We ran B2GP-PLYP-D3(BJ)//ωB97X-D3(BJ) on gaseous CoH2F (name: fluorodihydridocobalt) (remark: a ground state's spin is unsure; a species has a lower, rearranged form) and found that its electronic energy of the quintet relative to the singlet is 0.27 eV. When gaseous Mn(EtCp)2⁻ (singlet, anion of: bis(ethylcyclopentadienyl)manganese) is calculated with ωB97M-V//ωB97X-D3(BJ), the electronic energy of the quintet relative to the singlet is 0.58 eV.